{"compound": "amorphous HfO2 with 6.7×10¹⁴ OH/cm²", "system": "reaction O-[C5H10F3Si]* + Hf(NMe2)4 → O-Hf(NMe2)3* + [C5H10F3Si]NMe2 (Hf(NMe2)4 = tetrakis(dimethylamido)hafnium) at a full inhibitor layer of (dimethylamino)dimethyl(3,3,3-trifluoropropyl)silane (bound by SiMe2(C2H4CF3)(NMe2) + H* → SiC5H10F3* + C2H7N; 1.7 per nm²), 1.19 nm² cell", "method": "rev-vdW-DF2//r2SCAN+rVV10", "remark": "not checked against measurements; one patch of a glass that a learned potential made; other bonds change too", "energy change of reaction from isolated reactants to adsorbed products [eV]": -0.54, "reaction energy including product desorption, relative to the separated reactants [eV]": -0.30}